Simulation summary

ordered Hf3.5Ti0.5Mo3 (Pm)
functional: r2SCAN meta-GGA
mean interatomic distance between titanium and its 8 nearest neighbouring atoms: 2.853 Å
mean interatomic distance between hafnium and its 8 nearest neighbouring atoms: 2.905 Å

Ti3CrC4 (R-3m), neutral C vacancy (next to 3 Cr and 3 Ti), periodic cell with 32 atoms
functional: DFT (PBEsol)
mean density of states in a window of roughly ±0.4 eV centred on EF: 0.371 states/eV per atom
spin polarization near EF: 13.50 %
total spin moment ms of the cell: 1.031 μB
maximum site-projected spin moment: 0.952 μB

Ta3V(110) surface (Fm-3m), 4.5 Å thick film
functional: DFT-LDA
surface energy σ: 2.86 J m-2

In5SnSb3Te (P1)
functional: r2SCAN meta-GGA
E_f: -0.24 eV per atom